With r²SCAN, we obtain for a 2D sheet of WMoSSe3 (Pmc21) (2-layer stack) (remark: doubtful) an electron affinity of 4.25 eV.
With r²SCAN, we obtain for Ca substituting for V in B2 VRu (Pm-3m) (6.25% Ca) a lattice constant a of 3.008 Å, a mean distance from the doped site to its 8 nearest neighbours of 2.738 Å and a change in volume per atom of 2.204 %.
Calculations on YMoN3(001) surface (C2/c) (film 8.6 angstroms in thickness) with HISS+SOC yield an electron affinity of 3.93 eV.
With TM, we obtain for SrScCuSeTe2 (Cmcm) a hole mass (harmonic mean over directions) of 0.328 m_e.
With GGA-PBEsol, we obtain for Mo6Ni7(10-11) surface (R-3m) (film 12.1 angstroms in thickness) a density of states within about 0.2 eV of the Fermi level of 1.296 states/eV per atom.
With GGA-PBEsol, we obtain for RuCu4Au4 (I4/mmm) an energy of formation of 0.15 eV/atom.
With SG4, we obtain for Cu4CdHgSi2O8 (Pm) an energy of mixing from Cu2HgSiO4 and Cu2CdSiO4 in the Pmn21 structure of -0.958 meV/atom.
Calculations on BaNb5O8 (P4/m) with r²SCAN+D3(BJ)-ATM yield a density of states within about 0.4 eV of the Fermi level of 0.167 states/eV per atom.
With GGA-PBEsol, we obtain for vanadium replacing Sn in dolomite-type BaB2SnO6 (sublattice concentration 1/4) a net spin moment of the cell of 0.999 μB and a largest spin moment on one atom of 0.955 μB.
With r²SCAN+rVV10, we obtain for MnS2O6F2 (P-3) a lattice constant a of 5.099 Å and a lattice constant c of 6.667 Å.
With r²SCAN, we obtain for Ga2O3(010) surface (Pbcn) (film 5.0 angstroms in thickness) a surface energy of 1.62 J/m2.
With r²SCAN, we obtain for Co3TlInO8 (Cm) a Poisson's ratio (Hill average) of 0.361, a longitudinal speed of sound in a polycrystal of 5.822 km/s, a transverse speed of sound in a polycrystal of 2.713 km/s and an elastic Debye temperature of 413.2 K.
Calculations on AgSn2As3 (Cc) with PET-OMat-S (machine-learned potential) yield a bulk modulus of 47 GPa.
Calculations on a neutral Ru interstitial in BaRu2Ge2 (Fddd) (30-atom cell, from the pure elements) with r²SCAN yield a defect formation energy of 2.72 eV.
Calculations on a neutral H interstitial defect in MoSTe (P3m1) (36 atoms per supercell, pure elements as reference) with rVV10 yield a defect formation energy of 0.94 eV.
Calculations on Y3Cu2In3(10-10) surface (P-62m) (film 12.9 angstroms in thickness) with HSE06 yield a work function of 3.40 eV.
Calculations on Ti2TaSn(110) surface (P4/mmm) (film 7.2 angstroms in thickness) with PET-OMat-S (machine-learned potential) yield a surface energy of 1.61 J/m2.
Calculations on the (101) surface of V6Ga2C (I4/mmm) (4.4 Å film) with HSE06 yield a work function of 4.14 eV.
With BEEF-vdW, we obtain for the (110) surface of SrLaAuGe (F-43m) (10.6 Å film) (remark: doubtful: it includes the strain energy of another functional's geometry) a surface energy of 0.68 J/m2.
With GGA-PBEsol, we obtain for Au2Ag2SnBi(100) surface (I4mm) (film 8.3 angstroms in thickness) a surface energy of 0.84 J/m2.
Calculations on HfZrH4S4 (C2/m) with LDA yield a bulk modulus of 27 GPa.
With r²SCAN, we obtain for Ba2InSe4 (P21/m) a mean distance from Se to its nearest neighbour of 2.586 Å.
With HSE06, we obtain for Hf2Zr4Si3 (Amm2) an energy of formation of -0.82 eV/atom.
With r²SCAN+D3(BJ), we obtain for a sheet of PbMnBr4 (P2/m) (3 layers) an ionization energy of 6.75 eV.
Calculations on Ni2AuCu(110) surface (P4mm) (film 7.7 angstroms in thickness) with GGA-PBEsol yield a work function of 5.10 eV.
Calculations on Fe3RuP4 (C2) with HSE06 yield a longitudinal speed of sound in a polycrystal of 6.763 km/s, a transverse speed of sound in a polycrystal of 3.427 km/s and an elastic Debye temperature of 503.2 K.
Calculations on FeCo6Pd2 (C2/m) with SCAN+rVV10 yield a calculated band gap of 0.00 eV.
Calculations on a neutral vacant Mg site (site 1 of 2) in Mg7TiH16 (Fm-3m) (periodic cell with 24 atoms) with PBEsol+DMFT yield a largest lasting moment of a d shell in the paramagnet of 0.798 μB and a largest instantaneous moment of a d shell of 1.665 μB.
With GGA-PBEsol, we obtain for a neutral Ir-on-Mg antisite defect in MgNb2Ir3 (P4/mmm) (24 atoms per supercell, pure elements as reference) a defect formation energy of 1.87 eV.
Calculations on a neutral Ni-on-Pt antisite defect in Pt2NiAgCu8 (P2/m) (24 atoms per supercell, pure elements as reference) with GGA-PBEsol yield a defect formation energy of 0.64 eV.
Calculations on the (10-10) surface of Ag5Se (P-62m) (13.1 Å film) with PET-OMat-S (machine-learned potential) yield a surface energy of 0.49 J/m2.
Calculations on the (11-20) surface of LiCrSe2 (R-3m) (14.6 Å film) with SevenNet-l3i5 (machine-learned potential) yield a surface energy of 0.62 J/m2.